Calculated properties

Q: What does DFT (r2SCAN) give for CsFe6Co14As6 (P-3m1)?
A: The density is 7.65 g/cm³, the energy above competing phases is 174 meV/atom, the cohesive energy is 4.20 eV/atom and the states at Fermi level is 0.36 per eV per atom.

Task: estimate the DFT (r2SCAN) result for Ag1 Au1 Ga4 Li2 O8 (P2/m).
Answer: density 7.26 g/cm³ and cohesive energy 4.50 eV/atom

Task: estimate the DFT (r2SCAN) result for Au12 C21 Si2 Ti28 (P1).
Answer: density 8.33 g/cm³, energy above competing phases 17 meV/atom, cohesive energy 6.23 eV/atom and states at Fermi level 0.32 per eV per atom

Q: What does DFT (r2SCAN) give for wurtzite BeO (P6_3mc)?
A: The density is 3.02 g/cm³, the energy above competing phases is -2959 meV/atom and the cohesive energy is 6.28 eV/atom.
In the lab, BeO (P63mc) shows a density of 3.03 g/cm³ (alpha, 300 K) and a cohesive energy of 6.12 eV per atom (heats of formation).

Q: What does DFT (r2SCAN) give for N8 Ni3 S8 Zr8 (R-3m)?
A: The density is 5.26 g/cm³, the cohesive energy is 6.00 eV/atom and the states at Fermi level is 0.275 per eV per atom.

Task: estimate the r²SCAN+rVV10 result for Cs3 Na2 P3 Sn1 (Cmce).
Answer: density 3.91 g/cm³, energy above competing phases -47 meV/atom and cohesive energy 2.65 eV/atom

Q: What does r²SCAN+rVV10 give for As1 B5 Be1 Li1 (Cmce)?
A: The density is 3.23 g/cm³, the energy above competing phases is 60 meV/atom and the cohesive energy is 5.23 eV/atom.

Task: estimate the r²SCAN+U result for Hf1 Mn1 O3 (Pba2).
Answer: density 7.53 g/cm³ and energy above competing phases 19 meV/atom

Task: estimate the DFT (r2SCAN) result for Ca9 Li3 Mg34 Nd3 Zn9 (R3m).
Answer: density 2.71 g/cm³, energy above competing phases 33 meV/atom and states at Fermi level 0.48 per eV per atom

Task: estimate the r²SCAN+rVV10 result for GdAg12Cd11Ga12AsTe35 (Cm).
Answer: density 5.88 g/cm³, energy above competing phases 45 meV/atom and cohesive energy 2.92 eV/atom

Q: What does DFT (r2SCAN) give for La1 Ni8 Pr1 Ru2 (Pmmm)?
A: The density is 8.86 g/cm³, the energy above competing phases is 47 meV/atom and the states at Fermi level is 0.73 per eV per atom.

Task: estimate the DFT (r2SCAN) result for Co1 Ge2 Pt1 (Pmn2_1).
Answer: density 11.19 g/cm³, energy above competing phases 39 meV/atom, cohesive energy 4.81 eV/atom and states at Fermi level 0.19 per eV per atom